{"compound": "yttrium at the coincidence interface joining the (111) face of copper to the tantalum-terminated (0001) face of trigonal Ta2N", "system": "solute at its lowest-energy site, one per 0.72 nm², with Ta2N strained -1.2% and -1.2% to fit a 13:9 surface-cell match at 13.9° rotation", "method": "r²SCAN", "remark": "an idealized interface, with no sites tried inside the Ta2N", "distance from the Y solute to the nearest Cu atom [Å]": 2.57, "net atomic charge of the Y solute (Bader) [e]": 1.54, "magnetic moment of the Y solute (Hirshfeld) [μB]": 0.00, "Voronoi polyhedral volume of the Y solute atom [Å³]": 14.1}